First-principles data

Task: estimate the B3LYP-D4/C-PCM result for the second intermediate in the aqueous cleavage of the Ge-H bond of GeH2(GeH3)-H (a cluster model of germanium) by NH2O⁻ (3 further explicit waters, etchant at 1 mol/L, associative path; at this point: with the bond broken and a new group on the center).
Answer: r(Ge–H_leaving) 5.089 angstrom, germanium–oxygen distance in the new bond 1.856 angstrom and entering group–reaction centre–leaving group bond angle 46 degrees

Q: What does ωB97X-D3(BJ) give for the transition state for the gas-phase silylation reaction GeH4 + SiH2Cl2 → GeH3SiHCl2 + H2 (on the singlet potential energy surface)?
A: The Ge···H separation in the bond undergoing cleavage is 1.85 angstrom, the Mayer bond order for the Ge-H bond being cleaved is 0.27, the H···Si separation in the bond undergoing cleavage is 1.64 angstrom, the Mayer bond order for the H-Si bond being cleaved is 0.55, the Ge-Si distance (forming bond) is 2.66 angstrom and the Mayer's bond order for the nascent germanium-silicon bond is 0.53.

Task: estimate the B3LYP-D4/C-PCM result for the transition state in the aqueous cleavage of the Ge-H bond of Ge(SiH3)3-H (a cluster model of SiGe) by water (helped by NH3) (3 further explicit waters, etchant at 1 mol/L, direct path with no adduct; at this point: Ge-O forms, Ge-H breaks and H transfer).
Answer: r(Ge–H_leaving) 2.059 angstrom, imag. freq. (abs. value) 1198 cm^-1, Ge-O distance (forming bond) 1.974 angstrom and ∠(forming bond, bond to LG) 178 degrees